DFT results

alpha-gallium(III) nitride, defect pair of the N self-interstitial and Sc at the Ga position, charge +1, spin 1, about Cs symmetry, nucleus: Ga with 4 N at 1.95 to 1.96 Å, 3.62 Å from the atom with the most spin by PBEsol on HSE06 geometries -> quadrupole coupling eQVzz/h of ⁶⁹Ga 1.63 MHz, net spin on the atom (in its Voronoi cell) 0.001 electrons